First-principles data

crystal & space group & case & functional & result \\
\hline
BaSnN3 & Pm-3m & under 1.5 GPa & PET-MAD-S 1.6 (machine-learned potential) & mean atomic volume 15.1 Å³/atom \\
YSc2Al2N5 & R3m & -0.75% biaxial strain in the (10-10) plane & PBE & calculated band-gap energy 0.20 eV \\